Task: estimate the HSE06 result for a La–C defect pair (LaAl–CAl) in alpha-aluminum(III) oxide [R-3c] (charge 0, spin 1/2, about C1 symmetry, nucleus: Al with 6 O at 1.76 to 2.05 Å, 2.44 Å from the atom with the most spin) (remark: the isotropic part lacks core polarization).
Answer: ²⁷Al principal hyperfine constant Aii (smallest in magnitude) 12.1 MHz, aluminum-27 A-tensor principal value ranked second by magnitude 12.5 MHz and aluminum-27 A-tensor principal value with the largest magnitude 15.9 MHz